Computed values

With LDA, we obtain for Sb at the Se position (SbSe) (next to 2 Nb and 1 Rh) in Nb1 Rh1 Se2 Te2 (space group Pm, monoclinic) (substituted fraction x = 1/8) (remark: doubtful: it includes the strain energy of another functional's geometry) a substitution energy of 1.07 eV.
Calculations on Be at the Si position (BeSi) in C40 chromium disilicide (space group P6_222, hexagonal) (substituted fraction x = 1/18) with r²SCAN+rVV10 (remark: doubtful: it includes the strain energy of another functional's geometry) yield a substitution energy of 0.14 eV.
With BEEF-vdW, we obtain for Ni at the Co position (NiCo) in Co1 Ir1 Mo2 (space group P4/mmm, tetragonal) (substituted fraction x = 1/8) (remark: doubtful: it includes the strain energy of another functional's geometry) a substitution energy of -0.07 eV.
Calculations on S at the O position (SO) (site 2 of 4) in Bi2 O4 Sr1 (space group C2/m, monoclinic) (substituted fraction x = 1/16) with LDA (remark: doubtful: it includes the strain energy of another functional's geometry) yield a substitution energy of 2.22 eV.
Calculations on Au substituting for Ag in SrAgSi (space group I-4m2) (1 in 10) with r²SCAN+SOC (remark: doubtful: it includes the strain energy of another functional's geometry) yield a substitution energy of -1.02 eV.
Calculations on Ga at the Hg position (GaHg) in Cd3 Hg1 S4 (space group P-43m, cubic) (substituted fraction x = 1/4) with r2SCAN (remark: doubtful) yield a substitution energy of -0.53 eV.
With r2SCAN, we obtain for Gd at the Y position (GdY) (next to 2 As and 4 Se) in As1 Se3 Y4 (space group Pm-3m, cubic) (substituted fraction x = 1/16) (remark: doubtful: it includes the strain energy of another functional's geometry) a substitution energy of 0.07 eV.
Calculations on Li substituting for Ag in NbAgIn2 (space group P4/mmm) (1 in 8) with PBEsol yield a substitution energy of -0.30 eV.
Calculations on Co substituting for Ni in SrNiO3 (space group Pm-3m) (1 in 8) with r²SCAN+rVV10 (remark: doubtful) yield a substitution energy of -1.09 eV.
Calculations on K at the Ba position (KBa) in Ba1 O6 Pb1 Sn2 (space group Pmm2, orthorhombic) (substituted fraction x = 1/4) with r²SCAN+rVV10 yield a substitution energy of 4.90 eV.
With rVV10, we obtain for Bi at the As position (BiAs) in As1 In1 S3 (space group Pnma, orthorhombic) (substituted fraction x = 1/8) a substitution energy of -0.83 eV.
With OFR2, we obtain for C at the P position (CP) (next to 1 Ga and 3 In) in Ga2 In1 P3 (space group Pmn2_1, orthorhombic) (substituted fraction x = 1/12) a substitution energy of 2.62 eV.